DFT results

Calculations on AlGaBaO4 (C2, #5) with a calculation of effective masses (r²SCAN on HSE06's structure, without spin-orbit coupling) yield an electron effective mass for density of states calculations of 0.43 m0, a hole density-of-states effective mass of 4.54 m0, a ⟨mh*⟩ of 3.94 m0, a minimum CB to CB+1 separation ΔE_min around the CBM of 1.89 eV, a smallest principal value of the conduction-band effective mass tensor of 0.41 m0 and an electron effective mass in the heaviest direction of 0.48 m0.

With r2SCAN, we obtain for a (103) slab of Al2Ga2La (I4/mmm, #139) a surface energy of 0.82 J/m2.

Calculations on ThOSe (P4/nmm, #129) with r²SCAN+rVV10 yield a formation enthalpy of -3.27 eV/atom.

Calculations on ReTa2 (P-3m1, #164) with r2SCAN yield a calculated energy band gap of 0.00 eV.

Calculations on RuSb (Pnma, #62) with PBEsol yield a formation enthalpy of -0.12 eV/atom.

Calculations on US2O9 (P-1, #2) with r²SCAN+rVV10 yield a K0 of 35 GPa.

Calculations on a (011) slab of Pb3Au4 (Cmcm, #63) with r2SCAN yield a surface energy of 0.48 J/m2.

With r²SCAN+rVV10, we obtain for the (221) surface of ScAu (Pm-3m) an electron work function of 3.48 eV.